DFT results

the La₂Pt₂InSnGe₂ (001) surface [Immm] was studied in BEEF-vdW, on RPBE's structures, where its adsorption energy of H by BEEF-vdW equals -0.12 eV.